DFT results

Sr12Ga14O33 (P1)
functional: HSE06 hybrid DFT
theoretical Eg^dir: 3.70 eV
mass density: 4.20 g/cc
formation energy with respect to competing phases: 15 meV per atom

MgZn2F6 (P42/mnm)
functional: HSE06 hybrid DFT
theoretical Eg^dir: 7.36 eV

Al2KO2N (Amm2)
functional: HSE06 hybrid DFT
theoretical Eg^dir: 5.24 eV

TaSm2PrO7 (Cmcm)
functional: PBE0
remark: 4f levels left out
theoretical Eg^dir: 5.92 eV

Bi2Sr4Se (I-42d)
functional: HSE06 hybrid DFT
theoretical Eg^dir: 1.24 eV
theoretical electronic band gap Eg with SOC included: 0.75 eV

defect chalcopyrite cadmium gallium sulfide (I-4)
functional: HSE06 hybrid DFT
theoretical Eg^dir: 3.31 eV
experiment: smallest direct gap 3.44 eV (optical absorption)

TiAs2O5 (Pbcn)
functional: HSE06 hybrid DFT
theoretical Eg^dir: 2.53 eV
theoretical electronic band gap Eg with SOC included: 2.53 eV
mass density: 4.43 g/cc
formation energy with respect to competing phases: 83 meV per atom

Li2Ga2TiGeO8 (P212121)
functional: HSE06 hybrid DFT
theoretical Eg^dir: 5.04 eV
theoretical electronic band gap Eg with SOC included: 5.04 eV

TlF3·H2O (C2/m)
functional: HSE06 hybrid DFT
theoretical Eg^dir: 4.03 eV

fluorite europous fluoride
functional: HSE06 hybrid DFT
theoretical Eg^dir: 2.51 eV

Ba2ZnB2O6 (R-3m)
functional: HSE06 hybrid DFT
theoretical Eg^dir: 5.66 eV
theoretical electronic band gap Eg with SOC included: 5.66 eV

Ba4AsTe2Br (R-3m)
functional: HSE06 hybrid DFT
theoretical Eg^dir: 0.79 eV
theoretical electronic band gap Eg with SOC included: 0.75 eV

GaHgSbTe (R3m)
functional: HSE06 hybrid DFT
theoretical Eg^dir: 0.23 eV
theoretical electronic band gap Eg with SOC included: 0.00 eV

Al6Ba4O13 (I-43m)
functional: HSE06 hybrid DFT
theoretical Eg^dir: 4.62 eV

In2SiO5 (Pnnm)
functional: HSE06 hybrid DFT
theoretical Eg^dir: 4.03 eV
theoretical electronic band gap Eg with SOC included: 3.88 eV
mass density: 4.90 g/cc
formation energy with respect to competing phases: 52 meV per atom

Ta4SrO11 (P6322)
functional: HSE06 hybrid DFT
theoretical Eg^dir: 5.21 eV
theoretical electronic band gap Eg with SOC included: 4.88 eV